crystal & symmetry & system & functional & result & expt. \\
\hline
MgHf9Ga2Sb4 & I-42m & element: Sb & r2SCAN+rVV10, harmonic & RMS displacement of Sb along one axis at 298 K (r2SCAN+rVV10) 0.079 angstrom & - \\
N18Sc8Ti9Zn & R3m & (0001) surface & r2SCAN & surface energy σ 1.42 J m-2 & - \\
MnO & I-4m2 & - & r2SCAN & G-modulus 25 GPa; elastic modulus 71 GPa & MnO (cubic, Fm-3m): Young's modulus 173 GPa (293 K, polycrystal average from single-crystal data); MnO (rock salt, Fm-3m): shear modulus 68.9 GPa (single crystal, 303 K, Hill average from single-crystal constants, resonance) \\
CMo2N3Ti2 & P63/mmc & - & r2SCAN & mean atomic volume 9.8 Å3/atom & - \\
Ga2H2MoTi5 & P4/mmm & - & r2SCAN & B_0 146 GPa & - \\
GeHgRb2 & Cmcm & temperature: 300 & Boltzmann equation in r2SCAN & lattice thermal conductivity (κ_xx + κ_yy + κ_zz)/3 at 300 K in r2SCAN 0.59 W m⁻¹ K⁻¹; minimum over directions of the lattice thermal conductivity κ_l at 300 K from r2SCAN Boltzmann transport 0.48 W m⁻¹ K⁻¹; κ_L,max/κ_L,min at 300 K (r2SCAN, BTE) 1.41; mean fractional phonon linewidth at T = 300 K from r²SCAN Boltzmann transport calculations 4.50 %; ratio of coherence conductivity κ_c to total lattice thermal conductivity κ_L at 300 K (BTE with the r2SCAN functional) 16.00 % & - \\
Zr6Ta2O17 & Ima2 & - & HSE06 & computed minimum direct band gap 4.32 eV & - \\
Bi28K4Sn11Sr28 & P23 & temperature: 100 & Boltzmann equation in r2SCAN+rVV10 & BTE-calculated mean phonon thermal conductivity κ_ph at 100 K using the r²SCAN functional 0.61 W m⁻¹ K⁻¹; minimum over directions of the lattice thermal conductivity κ_l at 100 K from r2SCAN Boltzmann transport 0.61 W m⁻¹ K⁻¹; κ_L,max/κ_L,min at 100 K (r2SCAN, BTE) 1.00; mean fractional phonon linewidth at T = 100 K from r²SCAN Boltzmann transport calculations 1.33 %; ratio of coherence conductivity κ_c to total lattice thermal conductivity κ_L at 100 K (BTE with the r2SCAN functional) 19.15 % & - \\
Ca7(CN2)3F8 & P21/m & (11-1) surface & r2SCAN & surface energy σ 0.56 J m-2 & - \\
KO3V & C2/c & temperature: 300 & Boltzmann equation in r2SCAN+rVV10 & mean fractional phonon linewidth at T = 300 K from r²SCAN Boltzmann transport calculations 22.35 % & - \\
CaInSrTe4Y & P2/m & - & r2SCAN & net spin moment 0.00 μ_B/atom & - \\
AlGa12InN14 & R3 & - & AMSET (r2SCAN's bands fitted to HSE06's, with spin-orbit coupling) & μ_h (AMSET, 300 K) 115 cm² V⁻¹ s⁻¹; p-type Seebeck coefficient S (10¹⁹ cm⁻³, 300 K, AMSET) 416 μV/K; AMSET-calculated p-type mobility at 300 K along the axis with the second-highest mobility 122 cm² V⁻¹ s⁻¹; polar optical phonon scattering rate of holes in the pure crystal at 300 K 10.8 per ps; relative contribution of polar optical phonons to hole scattering in the pure crystal at 300 K 69 %; best-to-worst-axis S²σ ratio at 300 K from AMSET, at the hole concentration that maximises the best-axis S²σ 1.0 & - \\
BiRuTe & P21/c & - & rev-vdW-DF2 & heat of formation -0.15 eV per atom & - \\
Sc3Rh4In & Im-3m & (211) surface & r2SCAN & workfunction 3.85 eV & - \\
NaCu7Ti2Se8 & P-4m2 & temperature: 300, bands: hse06, carriers: electrons, doping: 19 & r2SCAN's bands fitted to HSE06's (with spin-orbit coupling) & bandgap of the input band structure (HSE06 with SOC) 2.20 eV & - \\
Co3NiB2 & Pma2 & (111) surface & r2SCAN & surface energy σ 2.84 J m-2 & - \\